amorphous Ga-Zn oxide (Ga:Zn = 1:5), O atom (bonded to 4 Zn; 3.81 Å from the defect) at an O vacancy with one H 2.3 Å away (charge -1; as H on metal; the missing O was bonded to 1 Ga and 3 Zn; the metals nearest to the vacant site are Zn at 1.3 Å, Ga at 1.5 Å, Zn at 2.0 Å, Zn at 2.4 Å and Zn at 3.5 Å) | r²SCAN (remark: not checked against measurements; a learned potential made the glass; metals trap two of the electrons, and in HSE06 such forms are almost never as stable as charge +1; without the cell's charged background, about 0.2 eV higher per unit of positive charge; with the core hole its sign may differ) | initial-state oxygen 1s core-electron binding energy minus its mean value in the film without defects -0.32 eV | initial-state ΔBE(O 1s) vs. the same atom without the defect 0.12 eV
amorphous Ga-Zn oxide (Ga:Zn = 1:1), O atom (bonded to 2 Ga and 1 Zn; 2.75 Å from the defect) at interstitial H (charge -1; as a hydroxyl; nearest metals Ga at 2.5 Å, Zn at 2.6 Å, Zn at 2.7 Å, Ga at 2.7 Å and Ga at 3.6 Å) | r²SCAN (remark: not checked against measurements; a learned potential made the glass; metals trap two of the electrons; includes a lasting rearrangement of the glass; without the cell's charged background, about 0.2 eV higher per unit of positive charge; with the core hole its sign may differ) | initial-state oxygen 1s core-electron binding energy minus its mean value in the film without defects 0.05 eV | initial-state ΔBE(O 1s) vs. the same atom without the defect -0.06 eV
amorphous indium gallium zinc oxide with an atomic ratio of In:Ga:Zn = 1:3:6, O atom (bonded to 2 Ga and 1 Zn; 3.95 Å from the defect) at an O vacancy with one H 2.3 Å away (charge -1; as H on metal; the missing O was bonded to 1 Ga and 3 Zn; the metals nearest to the vacant site are Ga at 1.5 Å, Zn at 1.7 Å, Zn at 1.7 Å, Zn at 2.6 Å and In at 3.4 Å) | r²SCAN (remark: not checked against measurements; a learned potential made the glass; metals trap two of the electrons, and in HSE06 such forms are almost never as stable as charge +1; without the cell's charged background, about 0.2 eV higher per unit of positive charge; with the core hole its sign may differ) | initial-state oxygen 1s core-electron binding energy minus its mean value in the film without defects -0.23 eV | initial-state ΔBE(O 1s) vs. the same atom without the defect -0.06 eV
amorphous InGaO_x (In/Ga = 3/1), O atom (bonded to 4 In; 2.91 Å from the defect) at interstitial H (charge +1; as a hydroxyl; nearest metals In at 2.4 Å, In at 2.4 Å, In at 2.8 Å, In at 2.9 Å and In at 2.9 Å) | r²SCAN (remark: not checked against measurements; a learned potential made the glass; without the cell's charged background, about 0.2 eV higher per unit of positive charge; with the core hole its sign may differ) | initial-state oxygen 1s core-electron binding energy minus its mean value in the film without defects 0.34 eV | initial-state ΔBE(O 1s) vs. the same atom without the defect 0.20 eV
amorphous InZnO_x (In/Zn = 2/1), O atom (bonded to 3 In and 1 Zn; 2.95 Å from the defect) at interstitial H (charge +1; as a hydroxyl; nearest metals In at 2.6 Å, Zn at 2.6 Å, In at 2.7 Å, In at 2.7 Å and In at 3.0 Å) | r²SCAN (remark: not checked against measurements; a learned potential made the glass; includes a lasting rearrangement of the glass; without the cell's charged background, about 0.2 eV higher per unit of positive charge; with the core hole its sign may differ) | initial-state oxygen 1s core-electron binding energy minus its mean value in the film without defects 0.40 eV | initial-state ΔBE(O 1s) vs. the same atom without the defect 0.08 eV
amorphous In-Ga oxide (In:Ga = 1:2), O atom (bonded to 1 In and 3 Ga; 3.75 Å from the defect) at an O vacancy (charge +2; the missing O was bonded to 1 In and 2 Ga; nearest metals Ga at 2.1 Å, In at 2.1 Å, Ga at 2.2 Å, Ga at 2.6 Å and Ga at 3.4 Å) | r²SCAN (remark: not checked against measurements; a learned potential made the glass; without the cell's charged background, about 0.2 eV higher per unit of positive charge; with the core hole its sign may differ) | initial-state oxygen 1s core-electron binding energy minus its mean value in the film without defects 0.31 eV | initial-state ΔBE(O 1s) vs. the same atom without the defect 0.39 eV
amorphous indium gallium zinc oxide with an atomic ratio of In:Ga:Zn = 3:1:2, O atom (bonded to 3 In; 2.87 Å from the defect) at an O vacancy with one H 3.6 Å away (charge -1; as H on metal; the missing O was bonded to 3 In and 1 Ga; the metals nearest to the vacant site are Zn at 1.5 Å, Ga at 1.6 Å, In at 2.5 Å, Zn at 2.8 Å and Zn at 3.5 Å) | r²SCAN (remark: not checked against measurements; a learned potential made the glass; it may ionize in a larger cell; metals trap two of the electrons, and in HSE06 such forms are almost never as stable as charge +1; without the cell's charged background, about 0.2 eV higher per unit of positive charge; with the core hole its sign may differ) | initial-state oxygen 1s core-electron binding energy minus its mean value in the film without defects -0.47 eV | initial-state ΔBE(O 1s) vs. the same atom without the defect -0.11 eV
amorphous InZnO_x (In/Zn = 5/1), O atom (neighbours In at 2.08 Å (which has 6 O), In at 2.10 Å (5 O), In at 2.14 Å (6 O); 2.75 Å from the defect) at interstitial H (charge -1; as H on metal; nearest metals In at 1.9 Å, In at 2.0 Å, Zn at 2.7 Å, In at 3.2 Å and In at 3.4 Å) | r²SCAN (remark: not checked against measurements; a learned potential made the glass; usually not the lowest form at this charge; without the cell's charged background, about 0.2 eV higher per unit of positive charge; with the core hole its sign may differ) | initial-state oxygen 1s core-electron binding energy minus its mean value in the film without defects -0.45 eV | initial-state ΔBE(O 1s) vs. the same atom without the defect -0.65 eV
amorphous GaZnO_x (Ga/Zn = 2/1), O atom (bonded to 2 Ga and 1 Zn; 3.85 Å from the defect) at an O vacancy (charge +2; the missing O was bonded to 2 Ga and 1 Zn; nearest metals Zn at 2.6 Å, Zn at 3.0 Å, Ga at 3.1 Å, Ga at 3.2 Å and Ga at 3.6 Å) | r²SCAN (remark: not checked against measurements; a learned potential made the glass; without the cell's charged background, about 0.2 eV higher per unit of positive charge; with the core hole its sign may differ) | initial-state oxygen 1s core-electron binding energy minus its mean value in the film without defects -0.12 eV | initial-state ΔBE(O 1s) vs. the same atom without the defect 0.02 eV
InGaZnO4 (amorphous), O atom (bonded to 1 In, 1 Ga and 1 Zn; 2.32 Å from the defect) at an O vacancy holding one H (charge -1; as H on metal; the missing O was bonded to 1 In, 1 Ga and 1 Zn; nearest metals Zn at 1.7 Å, In at 1.9 Å, Ga at 2.3 Å, Ga at 2.6 Å and Ga at 3.1 Å) | r²SCAN (remark: not checked against measurements; a learned potential made the glass; it may ionize in a larger cell; metals trap two of the electrons, and in HSE06 such forms are almost never as stable as charge +1; without the cell's charged background, about 0.2 eV higher per unit of positive charge; with the core hole its sign may differ) | initial-state oxygen 1s core-electron binding energy minus its mean value in the film without defects 0.00 eV | initial-state ΔBE(O 1s) vs. the same atom without the defect 0.09 eV
amorphous In-Ga-Zn oxide (In:Ga:Zn = 2:1:3), O atom (bonded to 2 In, 1 Ga and 1 Zn; 2.81 Å from the defect) at interstitial H (charge -1; as a hydroxyl; nearest metals Zn at 2.4 Å, Ga at 2.4 Å, Zn at 2.4 Å, Zn at 2.7 Å and Ga at 3.1 Å) | r²SCAN (remark: not checked against measurements; a learned potential made the glass; it may ionize in a larger cell; metals trap two of the electrons, and in HSE06 such forms are almost never as stable as charge +1; without the cell's charged background, about 0.2 eV higher per unit of positive charge; with the core hole its sign may differ) | initial-state oxygen 1s core-electron binding energy minus its mean value in the film without defects 0.14 eV | initial-state ΔBE(O 1s) vs. the same atom without the defect 0.18 eV
amorphous In-Ga-Zn oxide (In:Ga:Zn = 1:4:1), O atom (bonded to 3 Ga and 1 Zn; 3.29 Å from the defect) at interstitial H (charge +1; as a hydroxyl; nearest metals Zn at 2.5 Å, Ga at 2.6 Å, In at 2.6 Å, Ga at 2.8 Å and Ga at 2.8 Å) | r²SCAN (remark: not checked against measurements; a learned potential made the glass; includes a lasting rearrangement of the glass; without the cell's charged background, about 0.2 eV higher per unit of positive charge; with the core hole its sign may differ) | initial-state oxygen 1s core-electron binding energy minus its mean value in the film without defects -0.06 eV | initial-state ΔBE(O 1s) vs. the same atom without the defect -0.45 eV
amorphous indium gallium zinc oxide with an atomic ratio of In:Ga:Zn = 2:3:1, O atom (bonded to 3 In and 1 Ga; 3.87 Å from the defect) at interstitial H (charge +1; as a hydroxyl; nearest metals Ga at 2.5 Å, In at 2.6 Å, In at 2.6 Å, In at 2.8 Å and Zn at 3.2 Å) | r²SCAN (remark: not checked against measurements; a learned potential made the glass; includes a lasting rearrangement of the glass; without the cell's charged background, about 0.2 eV higher per unit of positive charge; with the core hole its sign may differ) | initial-state oxygen 1s core-electron binding energy minus its mean value in the film without defects 0.01 eV | initial-state ΔBE(O 1s) vs. the same atom without the defect 0.15 eV
Ga2O3 (amorphous), O atom (bonded to 3 Ga; 3.42 Å from the defect) at an O vacancy (charge +2; the missing O was bonded to 3 Ga; nearest metals Ga at 1.9 Å, Ga at 2.2 Å, Ga at 2.9 Å, Ga at 3.0 Å and Ga at 3.2 Å) | r²SCAN (remark: not checked against measurements; a learned potential made the glass; includes a lasting rearrangement of the glass; without the cell's charged background, about 0.2 eV higher per unit of positive charge; with the core hole its sign may differ) | initial-state oxygen 1s core-electron binding energy minus its mean value in the film without defects 0.44 eV | initial-state ΔBE(O 1s) vs. the same atom without the defect 0.03 eV
amorphous InGaO_x (In/Ga = 1/1), O atom (bonded to 3 Ga; 3.79 Å from the defect) at two interstitial H from a split H2 (charge 0; as one H on metal and a hydroxyl; the metals nearest to either H are In at 1.8 Å, Ga at 2.3 Å, In at 2.7 Å, In at 2.7 Å and In at 2.8 Å) | r²SCAN (remark: not checked against measurements; a learned potential made the glass; with the core hole its sign may differ) | initial-state oxygen 1s core-electron binding energy minus its mean value in the film without defects 0.14 eV | initial-state ΔBE(O 1s) vs. the same atom without the defect -0.05 eV
amorphous InZnO_x (In/Zn = 1/5), O atom (bonded to 1 In and 3 Zn; 3.83 Å from the defect) at interstitial H (charge +1; as a hydroxyl; nearest metals Zn at 2.4 Å, Zn at 2.4 Å, Zn at 2.5 Å, Zn at 2.6 Å and Zn at 2.7 Å) | r²SCAN (remark: not checked against measurements; a learned potential made the glass; includes a lasting rearrangement of the glass; without the cell's charged background, about 0.2 eV higher per unit of positive charge; with the core hole its sign may differ) | initial-state oxygen 1s core-electron binding energy minus its mean value in the film without defects 0.05 eV | initial-state ΔBE(O 1s) vs. the same atom without the defect -0.09 eV